DFT results

monoclinic TaVNb2O10 [Pm] / PBE / energy of mixing from TaNbO5 and VNbO5 in the P2/m structure: 2.882 meV/atom